At the r²SCAN+SOC level, Pb substituting for Ga in Hf5Ga (Cmmm) (1 in 6) shows an average DOS within approximately ±0.4 eV of the Fermi level of 0.964 states/eV per atom. At the r2SCAN level, ScZrRh6 (P4/mmm, #123) shows an average DOS within approximately ±0.4 eV of the Fermi level of 0.856 states/eV per atom. At the mBEEF level, a Pt-on-Pd substitution (12-fold site) in HfPd5Al (P4/mmm, #123) (substitution level 1/20) shows an average DOS within approximately ±0.4 eV of the Fermi level of 0.221 states/eV per atom. According to optPBE-vdW, HfZr9Ga6O2 (P1, #1) (widely separated impurity pair) has an average DOS within approximately ±0.4 eV of the Fermi level of 0.617 states/eV per atom. According to HSE03, Cd substituting for In in BaAuZnIn (R3m) (1 in 8) has an average DOS within approximately ±0.4 eV of the Fermi level of 0.577 states/eV per atom. At the r2SCAN level, Sn substituting for V in B2 VRu (Pm-3m) (1 in 16) (remark: doubtful) shows an average DOS within approximately ±0.4 eV of the Fermi level of 1.408 states/eV per atom. At the r²SCAN+D3(BJ)-ATM+SOC level, a neutral N vacancy (next to 5 Ti and 1 Zr) in ZrTi3N2 (Amm2) (24-atom cell) shows an average DOS within approximately ±0.4 eV of the Fermi level of 0.575 states/eV per atom. According to PBEsol, a Nb-on-Cu substitution (site 2 of 2) in famatinite-type Cu3AsSe4 (substitution level 1/15) has an average DOS within approximately ±0.4 eV of the Fermi level of 0.380 states/eV per atom.